With r2SCAN, we obtain for Ti6VIr5 in Cmmm a ħω_p (intraband, unscreened) of 4.08 eV, a minimum principal-axis bare plasma energy ħω_p,min of 2.94 eV, a position of the lowest plasmon resonance of 13.24 eV, a LSPR quality factor −ε′/ε″ (λ = 633 nm) of 0.08, a solar-weighted absorptance of an optically thick sample of 40 % and a T_lum (film thickness 10 nm) of 18 %.
Calculations on TeI4 (tellurium tetraiodide) in P-1 with r2SCAN+rVV10 yield a computed minimum direct band gap of 1.81 eV and a bandgap calculated with spin–orbit coupling (SOC) of 1.44 eV.
With r2SCAN + spin-orbit coupling, we obtain for WO2F2 (tungsten difluoride dioxide) in Cmcm a spin splitting ΔE_VB of 0.00 meV, a valence-band spin-splitting constant of 0.00 eV Å, a conduction band spin-splitting energy of 0.00 meV and a conduction band spin splitting parameter α_c of 0.00 eV Å.
Calculations on SrCaZnSb2 in Cmc2_1 with r2SCAN+rVV10 yield a modulus of elasticity in shear of 27.8 GPa, an elastic modulus (E) of 68.3 GPa, a Poisson coefficient of 0.23, a density of 4.96 g/cc, a bulk modulus of 40.3 GPa and a universal elastic anisotropy (A_U) of 0.60.
Calculations on FeAuBr4 in P-42c with r2SCAN+U+rVV10 shifted to the HSE06 gap yield a computed E_onset − E_g of 0.27 eV, a direct absorption onset at α = 10 μm⁻¹ of 2.25 eV, an α_dir(589 nm) of 0.00 per μm and an ideal solar cell efficiency for a 0.5 μm thick absorber with direct absorption only of 16.7 %.
With r2SCAN, we obtain for Pd5PtAl2 in Pbam an ε″ (interband, 0.5 eV) of 31, an ε″ (interband, 0.75 eV) of 28, an ε″ (interband, 1 eV) of 25, an ε″ (interband, 1.25 eV) of 24, an ε″ (interband, 1.5 eV) of 24 and an ε″ (interband, 2 eV) of 32.
With r2SCAN, we obtain for Ce2UN4 in Pbam a Bader volume averaged over Ce sites of 17.9 Å^3, a Bader volume averaged over U sites of 15.6 Å^3 and a Bader volume averaged over N sites of 14.1 Å^3.
Calculations on PbAc2CoO6 in P21/c with HSE06 yield a largest absolute integrated magnetization in any Co atomic sphere of 2.62 μ_B.